1. amorphous In-Ga-Zn-O (In:Ga:Zn = 2:1:3), O atom (bonded to 1 In, 1 Ga and 1 Zn; to 1 In, 1 Ga and 2 Zn without the defect; 3.36 Å from the defect) at an O vacancy (charge +2; the missing O was bonded to 2 In and 1 Zn; nearest metals Zn at 2.3 Å, In at 2.3 Å, In at 2.8 Å, In at 3.1 Å and In at 3.2 Å): r2SCAN meta-GGA (remark: such values missed their lab check; a learned potential made the glass) electric quadrupole coupling constant C_Q of the O-17 nucleus 4.76 MHz, quadrupole asymmetry parameter η 0.57
2. 3C-carborundum (F4̄3m), Co-for-Si substitution (CoSi), 3C polytype, charge -1, spin 2, about D2d symmetry, nucleus: Co with 4 C at 1.99 Å, part of the defect and with the most spin: DD-PBE0 on HSE06 geometries ∫(ρ↑ − ρ↓) dV over the atom's Voronoi cell 2.694 electrons